DFT results

## InGaZnO$_{4}$ in a low-density amorphous state at 4.75 g/cm³, Ga atom (neighbours O at 1.82, 1.83 and 1.85 Å; H at 1.62 Å; nearest metal Zn at 3.16 Å; 1.62 Å from the defect) at an O vacancy holding one H (charge -1; as H on metal; the missing O was bonded to 2 In and 1 Ga; nearest metals Ga at 1.7 Å, In at 1.9 Å, Ga at 3.3 Å, Zn at 3.6 Å and In at 3.7 Å)
LAK ΔSCF on r²SCAN geometries results
remark: not checked against measurements; a learned potential made the glass; it may ionize in a larger cell; metals trap two of the electrons, and in HSE06 such forms are almost never as stable as charge +1; without the cell's charged background, about 0.2 eV higher per unit of positive charge
Ga 2p BE shift vs. mean Ga BE of the defect-free film: -0.35 eV

## amorphous Ga2O3, Ga atom (with a share of the trapped electrons; neighbours O at 1.88, 1.96 and 1.99 Å; nearest metal Ga at 2.41 Å; 1.9 Å from the defect) at an O vacancy holding one H (charge -1; as H on metal; the missing O was bonded to 3 Ga; nearest metals Ga at 1.7 Å, Ga at 1.9 Å, Ga at 2.3 Å, Ga at 3.4 Å and Ga at 3.6 Å)
HSE06 ΔSCF on r²SCAN geometries results
remark: not checked against measurements; a learned potential made the glass; metals trap two of the electrons, and in HSE06 such forms are almost never as stable as charge +1; without the cell's charged background, about 0.2 eV higher per unit of positive charge
Ga 2p BE shift vs. mean Ga BE of the defect-free film: -0.59 eV